DFT results

| crystal | space group | system | method | remark | result |
|---|---|---|---|---|---|
| HfZr2Zn3Al6 | C2/m | - | HSE03+SOC | - | electronic density of states near the Fermi level (within about 0.4 eV) 0.235 states/eV per atom; mixing enthalpy with respect to P4/mmm HfZnAl<sub>2</sub> and P4/mmm ZrZnAl<sub>2</sub> 0.105 meV atom⁻¹ |
| cubic perovskite NbBaO<sub>3</sub> | Pm-3m | - | BEEF-vdW | - | electronic density of states near the Fermi level (within about 0.4 eV) 0.277 states/eV per atom |
| RhMo<sub>2</sub>Nb<sub>2</sub>Ta | I4mm | - | DFT (LDA) | - | electronic density of states near the Fermi level (within about 0.4 eV) 0.724 states/eV per atom |
| In<sub>4</sub>Pt<sub>7</sub>Pd | P-1 | - | DFT-HSE06 | - | electronic density of states near the Fermi level (within about 0.4 eV) 0.268 states/eV per atom; mixing enthalpy with respect to C2/m Pd<sub>2</sub>In and C2/m Pt<sub>2</sub>In -9.370 meV atom⁻¹ |
| A15 trichromium silicide | - | - | DFT-HSE06 | - | electronic density of states near the Fermi level (within about 0.4 eV) 0.463 states/eV per atom; maximum phonon frequency at Γ (simulation cell) 439.0 cm⁻¹ |
| Ag<sub>2</sub>Ta<sub>3</sub> | Fmmm | - | DFT-HSE06 | - | electronic density of states near the Fermi level (within about 0.4 eV) 0.482 states/eV per atom; maximum phonon frequency at Γ (simulation cell) 188.4 cm⁻¹ |
| ZnTi | Pmma | using the TiAl cell parameters | TM | doubtful: the cell isn't fully relaxed | electronic density of states near the Fermi level (within about 0.4 eV) 0.966 states/eV per atom |
| AlIn<sub>2</sub>N<sub>2</sub>P | P3m1 | - | AM05 | - | electronic density of states near the Fermi level (within about 0.4 eV) 0.064 states/eV per atom |
| NbW<sub>4</sub> | P-1 | - | r²SCAN+SOC | - | electronic density of states near the Fermi level (within about 0.4 eV) 0.382 states/eV per atom |
| Au<sub>5</sub>Ag<sub>3</sub>V<sub>2</sub> | Amm2 | - | DFT-PBEsol | doubtful: the cells may be in different spin or electronic states, so their differences needn't come from the stated change | electronic density of states near the Fermi level (within about 0.4 eV) 0.672 states/eV per atom; maximum phonon frequency at Γ (simulation cell) 239.0 cm⁻¹ |
| WV | Pm-3m | - | HISS | - | electronic density of states near the Fermi level (within about 0.4 eV) 0.729 states/eV per atom |
| PdPt<sub>4</sub>W | Pmmm | - | BLYP | - | electronic density of states near the Fermi level (within about 0.4 eV) 0.881 states/eV per atom |
| SnCu<sub>2</sub>Y<sub>2</sub> | P2/m | - | DFT-HSE06 | - | electronic density of states near the Fermi level (within about 0.4 eV) 0.552 states/eV per atom |
| W<sub>3</sub>S<sub>8</sub>O | Cmmm | at a pressure of 8 GPa | vdW-DF-cx | - | electronic density of states near the Fermi level (within about 0.4 eV) 0.556 states/eV per atom |
| NbS2 | P63/mmc | on the lattice of NbSe2 | HSE06+D3(BJ) | - | electronic density of states near the Fermi level (within about 0.4 eV) 0.520 states/eV per atom |
| GaIr | Pnma | - | DFT-PBEsol | - | electronic density of states near the Fermi level (within about 0.4 eV) 0.601 states/eV per atom; maximum phonon frequency at Γ (simulation cell) 236.3 cm⁻¹ |
| AlWMoTi<sub>3</sub> | I4/mmm | - | DFT-PBEsol | - | electronic density of states near the Fermi level (within about 0.4 eV) 1.003 states/eV per atom; G<sub>VRH</sub> 57.72 GPa; Young's modulus (Voigt–Reuss–Hill average) 154.5 GPa; maximum phonon frequency at Γ (simulation cell) 336.7 cm⁻¹; mixing enthalpy with respect to P4/mmm Ti<sub>3</sub>Mo<sub>2</sub>Al and P4/mmm Ti<sub>3</sub>W<sub>2</sub>Al 2.151 meV atom⁻¹; Poisson's ratio from the Hill-averaged bulk and shear moduli 0.338 |
| Bi<sub>2</sub>FeBa<sub>3</sub>O<sub>9</sub> | P-3m1 | at a pressure of 1.5 GPa | DFT-HSE06 | - | electronic density of states near the Fermi level (within about 0.4 eV) 0.060 states/eV per atom; near-E<sub>F</sub> spin polarization -38.20 %; largest local magnetic moment (spin contribution) 4.107 μB |
| AuAg2 | C2/m | - | DFT-HSE06 | - | electronic density of states near the Fermi level (within about 0.4 eV) 0.221 states/eV per atom |
| Nb<sub>2</sub>HfC<sub>3</sub> | P-3m1 | - | DFT-HSE06 | - | electronic density of states near the Fermi level (within about 0.4 eV) 0.225 states/eV per atom |
| FeMoCr<sub>2</sub> | R-3m | - | DFT-PBEsol | - | electronic density of states near the Fermi level (within about 0.4 eV) 1.208 states/eV per atom; G<sub>VRH</sub> 113.7 GPa; Young's modulus (Voigt–Reuss–Hill average) 296.5 GPa; single-crystal elastic constant C11 412.0 GPa; single-crystal elastic constant C12 178.7 GPa; single-crystal elastic constant C13 166.1 GPa |
| ScZrRuPt | I-4m2 | - | rev-vdW-DF2 | - | electronic density of states near the Fermi level (within about 0.4 eV) 0.706 states/eV per atom |
| AgBaS<sub>2</sub> | P4/mmm | - | DFT-r2SCAN | - | electronic density of states near the Fermi level (within about 0.4 eV) 0.352 states/eV per atom; maximum phonon frequency at Γ (simulation cell) 293.6 cm⁻¹ |
| ordered Ti<sub>0.75</sub>Hf<sub>0.25</sub>Al<sub>2</sub> | P3m1 | - | DFT-PBEsol | - | electronic density of states near the Fermi level (within about 0.4 eV) 0.471 states/eV per atom; G<sub>VRH</sub> 88.15 GPa; Young's modulus (Voigt–Reuss–Hill average) 212.2 GPa; single-crystal elastic constant C11 251.9 GPa; single-crystal elastic constant C12 51.25 GPa; single-crystal elastic constant C13 59.73 GPa |